Formula & System & Method & Remark & Result \\
\hline
C on the O site near the a-SiO$_{2}$/a-InGaZnO$_{4}$ heterointerface (interface model 2) & a-InGaZnO$_{4}$ side of interface 2, d = 3.4 Å & hybrid DFT (HSE06) & one site in one model; a metastable level; the defect moves or rebonds away from this site; includes a wider rearrangement of the stack; an unsure charge correction; its depth differs with its charge; this method missed its lab check & (+5/+4) charge transition level above the VBM of amorphous InGaZnO$_{4}$ 1.07 eV \\
Mg on Ga's site near the interface of amorphous Al2O3 on amorphous InGaZnO4 & 0.2 Å into the amorphous InGaZnO4 from interface 2, at a site bonded to 5 O & hybrid DFT (HSE06) & one site in one model; a metastable level; this method missed its lab check & (0/-1) charge transition level above the VBM of amorphous InGaZnO$_{4}$ 1.61 eV; thermodynamic transition level (0/-1), energy below the conduction band minimum of amorphous InGaZnO$_{4}$ 1.02 eV; (0/-1) charge transition level above the VBM of amorphous Al$_{2}$O$_{3}$ 1.48 eV; thermodynamic transition level (0/-1), energy below the conduction band minimum of amorphous Al$_{2}$O$_{3}$ 3.96 eV \\
C on O's site with added H near the interface of amorphous HfO2 on amorphous InGaZnO4 & 3.1 Å into the amorphous InGaZnO4 from interface 1 & hybrid DFT (HSE06) & one site in one model; one charge is only metastable; the glass itself may hold the carrier; the passivant doesn't stay bonded at the defect; includes a wider rearrangement of the stack; its depth differs with its charge; this method missed its lab check & (+3/-1) charge transition level above the VBM of amorphous InGaZnO$_{4}$ 3.23 eV \\